{"formula": "reaction HfH(cyclo[CCHCHCHCH])CpCl* → Hf(cyclo[CCHCHCHCH])CpCl* + H* on Hf/N-terminated HfN(100)", "xc": "r2SCAN+rVV10//rev-vdW-DF2", "remark": "this method puts whole depositions too far uphill", "reaction energy (each species adsorbed separately) [eV]": 0.41}
{"formula": "splitting of surface-bound HCHO into surface-bound CH2 and O on the iridium (111) surface already carrying 1.9 cyclopentadienyl ligands per square nanometer", "case": "slab area 1.61 × 10⁻¹⁴ cm² per cell", "xc": "optB88-vdW//rev-vdW-DF2", "remark": "not checked against measurements; an adsorbed state may be short-lived; the layer has a lower arrangement that the search missed", "reaction energy (each species adsorbed separately) [eV]": -0.10}
{"formula": "Rh(CH2CHCH)(ads) → Rh(ads) + CH2CHCH(ads) on Rh(100)", "xc": "r2SCAN+rVV10//rev-vdW-DF2", "remark": "this method puts whole depositions too far uphill", "reaction energy (each species adsorbed separately) [eV]": -0.15}
{"formula": "reaction Al(acac)(CH3)* → Al(CH3)* + acac* on Al/Cu-terminated θ-CuAl2(101)", "case": "acac: acetylacetonate", "xc": "r2SCAN+rVV10//rev-vdW-DF2", "remark": "this method puts whole depositions too far uphill", "reaction energy (each species adsorbed separately) [eV]": 0.76}
{"formula": "Si2H6* + F* → SiH3SiH2* + HF* step on Si-terminated MoSi2(112) (tetragonal phase) at 14.5 nm⁻² F precoverage", "case": "slab area 1.24 × 10⁻¹⁴ cm² per cell", "xc": "optB88-vdW//rev-vdW-DF2", "remark": "not checked against measurements; the surface itself rearranges; the layer rearranges into a lower form than its reference; an adsorbed state may be short-lived; the layer rearranges into a higher form than its reference, and a lower one may exist; the layer has a lower arrangement that the search missed; may include a further rebuilding of the surface", "reaction energy (each species adsorbed separately) [eV]": 1.36}
{"formula": "surface reaction CH3OH_ads → CH2OH_ads + H_ads on Ru(10-15) with 8.9 × 10¹⁴ cm⁻² of preadsorbed CO", "case": "slab area 1.35 × 10⁻¹⁴ cm² per cell", "xc": "rev-vdW-DF2", "remark": "not checked against measurements; the search may have missed a lower arrangement of the layer", "reaction energy (each species adsorbed separately) [eV]": 0.17}
{"formula": "reaction Al(C2H5)(CH3)* → Al(C2H5)* + CH3* on Al-terminated D0₂₃-ZrAl3(110)", "xc": "r2SCAN+rVV10//rev-vdW-DF2", "remark": "this method puts whole depositions too far uphill", "reaction energy (each species adsorbed separately) [eV]": -0.23}
{"formula": "elementary step *AlCl + *H → *Al + *HCl on the Al-terminated (10-11) surface of Ni2Al3", "xc": "RPBE//rev-vdW-DF2", "remark": "this method puts whole depositions too far uphill", "reaction energy (each species adsorbed separately) [eV]": 2.02}
{"formula": "dissociation step *SiBrCH3 → *CH3 + *SiBr on the (110) facet of Mo", "xc": "rev-vdW-DF2", "remark": "not checked against measurements", "reaction energy (each species adsorbed separately) [eV]": -0.82}
{"formula": "SiO2 (amorphous, OH coverage 4.1 nm⁻²)", "case": "reaction O-H* + O-InEt2* → (O)2InEt* + C2H6 (later ligand exchange; following O-H* + InEt3 → O-InEt2* + C2H6; the grafted In is bonded to one O and one OH of the surface), simulation box cross-sectional area: 1.45 nm2", "xc": "rev-vdW-DF2//r2SCAN+rVV10", "remark": "not checked against measurements; one patch of a glass that a learned potential made", "reaction energy (to the separated products) [eV]": 0.11, "reaction energy (to the separated products, at the best site found) [eV]": 0.05, "reaction energy (to the adsorbed products, before desorption) [eV]": -0.12, "desorption energy of the gaseous product [eV]": 0.23}
{"formula": "H-Ge(111) surface with each top Ge atom singly terminated", "case": "etch step (*Ge)SiHF2 → *GeH + SiF2(g) (SiF2 leaving), simulation box with 1.25 nm² in-plane area", "xc": "RPBE//r2SCAN+rVV10", "remark": "r2SCAN+rVV10 missed its lab check on desorption", "reaction energy (to the separated products) [eV]": 1.30}
{"formula": "TeO2 with an amorphous structure", "case": "reaction Te-O + H2O → Te-OH + H-O of one molecule with one Te-O bond, for one representative 2.02 Å Te–O bond, attacked Te coordinated by 4 O, leaving O by 2 Te, Te–O–Te angle 119°", "xc": "r2SCAN on r2SCAN+rVV10 geometries", "remark": "the same calculation in r2SCAN+rVV10 missed its lab check on reaction energies; a learned potential made the glass; the attacked bond doesn't fully break", "reaction energy (from the free gas and the empty glass, negative if favourable) [eV]": 0.60}
{"formula": "elementary step MoOBr* + * → MoO* + Br* on Mo5Si3(110) with Si termination", "xc": "r2SCAN+rVV10//rev-vdW-DF2", "remark": "this method puts whole depositions too far uphill", "reaction energy (each species adsorbed separately) [eV]": 0.28}